According to DD-PBE0 on HSE06 geometries, Y-site Ge next to O-site N in cubic yttrium oxide (charge -1, spin 1/2, on the Y site with 6 O at a mean 2.28 Å, about C1 symmetry, nucleus: Y with 5 O at 2.24 to 2.35 Å and 1 N at 2.30 Å, 3.64 Å from the atom with the most spin) (remark: this charge is never the stable one; the isotropic part lacks core polarization) has an A_iso(⁸⁹Y) of -15.0 MHz and a ⁸⁹Y dipolar hyperfine coupling constant T (A∥ = A_iso + 2T) of -1.07 MHz. According to r2SCAN meta-GGA, Ce-substituted In2O3 (Ia-3, 3.12% of In atoms replaced, dopant density 9.5×10²⁰ cm⁻³) (dopants: neutral and periodic, site neighbors: 6 O, lattice: undoped r2SCAN, site symmetry: 2, SOC: off) (remark: the same calculation in HSE06 missed its lab check; another form is close in energy, and other methods may prefer it; dopant states pin the Fermi level, so the carrier count is an estimate) has a Fermi level position above the VBM of 2.537 eV and an increase in the optical gap ΔEg,opt of 0.897 eV. According to r2SCAN+rVV10 with HSE06 band edges + a hydrogenic model with r2SCAN's band mass, Ge-site Ag in alpha-germanium selenide (growth conditions Δμ_Ag = 0 eV and Δμ_Ge = 0 eV, measured from the elemental solids or gases) (remark: not checked against measurements) has an energy of formation for net charge 0 with the electron chemical potential at the VBM of 0.98 eV. According to DFT-LDA, Ga2S2Se quintuple layer of α-In2Se3 type (S-Ga-Se-Ga-S from the top) (in a form with sixfold metals and the middle anion centred (AbCaB), on its own relaxed lattice) (remark: not checked against measurements; the gap closes away from the polar form, so it's sensitive to the k-mesh) has an energy relative to the polar phase of 161.24 meV per 5-atom cell. At the PBE0-D3(BJ)//ωB97X-D3(BJ) level, the gas-phase protolysis InCp + HI → InI + CpH (remark: the same calculation in ωB97M-V missed its lab check on activation energies) shows an enthalpy of activation at 298 K (singlet pathway, from separated reactants) of 17.7 kJ mol⁻¹. At the r2SCAN+rVV10//rev-vdW-DF2 level, the reaction 3 Al(C2H5)3(g) + 1/2 [NiCl2]2(g) → NiAl(s) + 2 Al(C2H5)2Cl(g) + 5/2 C2H4(g) + 5/2 C2H6(g) (remark: this method missed its lab check, putting depositions too far uphill) shows a ΔE_rxn (electronic) of -3.93 eV, a Gibbs reaction energy at 200 °C, all gases at 1 bar each of -5.92 eV, a Gibbs reaction energy at 300 °C, all gases at 1 bar each of -6.31 eV and a Gibbs reaction energy at 400 °C, all gases at 1 bar each of -6.69 eV. At the rev-vdW-DF2 level, the reaction MoH2(Cp)* → MoH2* + (Cp)* on Si-terminated Mo5Si3(110) (remark: this method missed its lab check; the saddle has no imaginary mode on a rigid slab; the barrier may be far too high, as the path may not begin at the reactant's lowest pose) shows a reaction barrier measured from the adsorbed reactant of 2.46 eV. According to HSE06 on r2SCAN geometries, amorphous SiOₓ (x = 1.75) containing one interstitial Co atom (lowest-energy site per supercell, averaged over supercells) (remark: not checked against measurements; the glass is a bond-switching model; this method may prefer other sites) has a (-1/0) thermodynamic transition level above the valence band edge of 4.20 eV. At the r2SCAN+rVV10 level, the etch step (*NH)2(*O)Si(OH) + HF(g) + NH3(g) → (*NH)2(*O)SiF + H2O(g) + NH3(g) (HF replacing OH, with NH3 as the proton's relay) on amorphous Si2N2O with surface concentrations [NH2] = 1.7 nm⁻², [OH] = 3.4 nm⁻² and [NH] = 3.4 nm⁻² (cleavage of the 1.62 Å bond of the Si initially coordinated by O at 1.62 and 1.66 Å and N at 1.70 and 1.73 Å, cell area 1.18 nm²) (remark: one patch of a glass that a learned potential made; one site of one small amorphous model; the saddle covers only a later part of the step; the surface is metastable, as it has a lower form) shows a ΔZPE (separated reactants → TS) of 0.21 eV. According to r2SCAN meta-GGA, cadmium-doped 4H-SiC (P6_3mc) containing 1.3×10²¹ cm⁻³ of substitutional Cd_Si (2.78% of that sublattice) (periodic array of neutral dopants, hexagonal site next to 4 C, undoped r2SCAN lattice, site symmetry 3m) (remark: not checked against measurements; another form is close in energy, and other methods may prefer it) has a mean stress-free linear lattice strain of 0.465 %, a c-axis lattice strain upon cell relaxation of 0.513 %, a basal-plane strain upon cell relaxation of 0.442 %, a dopant-induced linear strain normalized to dopant density of 3.46 Å3 and a computed energy gap change attributable purely to doping-induced lattice strain of -0.003 eV. According to rev-vdW-DF2, Ge adatom on a freestanding h-BN monolayer (remark: not checked against measurements) has a formation energy when neutral (from diamond-structure Ge) of 3.18 eV. According to HSE06 on r2SCAN geometries, an O atom (bonded to 1 In and 2 Zn; 2.90 Å from the defect) at an O vacancy with one H 2.4 Å away (charge -1; as H on metal; the missing O was bonded to 1 In and 2 Zn; the metals nearest to the vacant site are Zn at 1.5 Å, Zn at 1.6 Å, In at 2.4 Å, Zn at 2.8 Å and Zn at 2.9 Å) in amorphous InGaZnO_x (In/Ga/Zn molar ratio 5/1/6) (remark: such values missed their lab check; a learned potential made the glass; it may ionize in a larger cell; metals trap two of the electrons, and in HSE06 such forms are almost never as stable as charge +1) has a ¹⁷O C_Q of 4.15 MHz. At the DD-PBE0 on HSE06 geometries level, Ga-site Be next to Ga-site Sn in β-gallium oxide (C2/m, monoclinic) (charge +1, spin 1/2, on the Ga site with 4 O at a mean 1.84 Å and the Ga site with 6 O at a mean 2.00 Å, about Cs symmetry, nucleus: Ga with 6 O at 1.94 to 2.09 Å, 4.18 Å from the atom with the most spin, mean of 2 alike) (remark: the isotropic part lacks core polarization) shows an isotropic hf interaction constant a of ⁶⁹Ga of -3.09 MHz and a b(⁶⁹Ga) (axial hf term, A∥ = a + 2b) of 0.22 MHz. According to r2SCAN+rVV10, perovskite SrHfO3 with 1 Zn for Sr in 8 formula units (stress-free, space group Pm) (remark: not checked against measurements) has a maximum displacement of oxygen atoms from their ideal sites of 0.80 Å. At the HSE06 ΔSCF on r2SCAN+rVV10 geometries level, a surface Si atom (bonded to H and 3 Si; 1.5 Å below the adsorbate-free surface's top heavy atom) beside reacted SiH3(NMe2) (split into C2H8FNSi (with F from the slab, with no bond to the surface) and H (on Si)) on Si(100)-(2×1) with two F atoms per dimer, one at each end (adsorption density 0.85 nm⁻²) (remark: its lab check passed, but had no case like this; other products may be lower) shows a Si 2p3/2 BE (vs. E_vac of the adsorbate-free surface, one-point calibration to experiment) of 105.84 eV and a Si 2p3/2 binding energy shift relative to the substrate peak of 0.12 eV. According to r2SCAN meta-GGA, O on P's site next to interstitial H in zinc-blende InP (F-43m) (charge +2, Cs symmetry, local vibrational mode: the 4th highest of 5, in a phonon gap) (remark: its lab check passed, but had no case like this; the structure may be metastable in r2SCAN) has a harmonic vibrational frequency of 216 cm⁻¹ and an ω_harm (¹⁶O→¹⁸O at defect O) of 207 cm⁻¹. According to HSE06 hybrid DFT, interstitial O at the interface between SiO2 and Si0.75Ge0.25(110) strained to the Si lattice (0.3 Å into the Si0.75Ge0.25 from interface 1, 2 Si neighbours at charge 0, 2 Si at charge -2) (remark: one site in one model; one charge is only metastable; its rebonding leaves an atom further out short of a bond; this method missed its lab check) has a (-1/-2) charge transition level above the VBM of amorphous SiO2 of 4.73 eV and an Ec − E(-1/-2), amorphous SiO2 of 2.74 eV. According to r2SCAN on r2SCAN+rVV10 geometries, a C atom (bonded to H, 2 C and Ru; one of 5 alike) of intact adsorbed RuCpEt(CO)2 on (-111)-oriented monoclinic ZrO2 after surface hydroxylation (4.5 × 10¹⁴ OH/cm² in bridging sites) (adsorption density 0.75 nm⁻²) has an initial-state Bader charge of C (no core hole) of -0.21 e, a q_Bader(C) with the core hole (hole charge included) of -1.23 e, a Bader electron gain ΔN of the adsorbate in response to core ionization (overestimates the transferred charge) of 0.08 and a spread of initial-state C 1s binding-energy shifts over like sites (maximum minus minimum) of 0.34 eV. According to ωB97M-V/SMD//B3LYP-D4, the second saddle point on the aqueous H2O2 cleavage path of the Ga-O bond of Ga(OH)F(H2O)-OGa(OH)2(H2O) (cluster model of Ga2O3) with the H2O2 O-O bond unbroken (3 further explicit waters, etchant at 1 mol/L, a path on which the metal first binds the new group; at this point: 2 H transfers) has a Wiberg bond index of the Ga–O bond to the leaving group of 0.45, an intrinsic atomic orbital partial charge on the central gallium atom of 1.36 e and a charge of the departing O atom in the intrinsic atomic orbital basis of -0.81 e. At the r2SCAN+rVV10 level, a free-standing (101) film of 8 cation layers cut from polar orthorhombic (Pca21) HfO2 (polar axis c, 1×2 cell, with 1 × (OH⁻ added on the positive face and H⁺ added on the negative face) per 73 Å² cell) (remark: not checked against measurements; includes the effect of the field from its faces' net charge; the bare film is only metastable) shows a H2O adsorption energy per pair of charges placed on the faces, relative to the clean slab (negative if exothermic) of -4.085 eV. At the r2SCAN meta-GGA level, a Ga atom (neighbours O at 1.82, 1.89 and 1.94 Å; H at 1.60 Å; nearest metal Zn at 3.19 Å; 1.6 Å from the defect) at an O vacancy holding one H (charge -1; as H on metal; the missing O was bonded to 1 In, 1 Ga and 1 Zn; nearest metals Ga at 1.8 Å, Zn at 2.1 Å, In at 2.6 Å, Zn at 3.0 Å and Ga at 3.2 Å) in amorphous InGaZnO_x (In/Ga/Zn molar ratio 1/2/1) (remark: such values missed their lab check; a learned potential made the glass; it may ionize in a larger cell; metals trap two of the electrons, and in HSE06 such forms are almost never as stable as charge +1) shows a ⁷¹Ga NMR quadrupolar coupling parameter C_Q of -24.0 MHz and a quadrupole asymmetry parameter η of 0.68. According to RPBE//rev-vdW-DF2, adsorbed N(CH3)2 on Al/Ru-terminated RuAl(110) (remark: the same calculation in rev-vdW-DF2 missed its lab check) has a formation energy E_f with respect to gaseous CH4, NH3 and H2 of 2.53 eV. At the rev-vdW-DF2 level, an ordered monolayer of the sulfonic acid C18H38O3S (R-SO3H → RSO3* + H*, R = octadecyl, H* on a surface anion) on clean wurtzite ZnO(10-10) (surface density 3.98 molecules per nm², 2 in each cell) shows a count of tail torsion angles in the gauche state of 0 per cell, a mean number of adsorbate–substrate bonds of 1.5 per molecule and a mean d(O_mol–Zn_surf) of 1.99 Å. At the rev-vdW-DF2 level, inward diffusion of Si at the ferromagnetic Ni(100) surface (1.8 Si atoms/nm², from its most stable site on the surface to that 2.15 to 4.3 Å deep) (remark: not checked against measurements; the saddle leads to a state with a displaced host atom) shows a zero-point-exclusive overall barrier height of 3.32 eV, a zero-point energy correction to the barrier of 0 eV and an attempt frequency ν0 (T = 300 °C) of 3.5e+12 s⁻¹.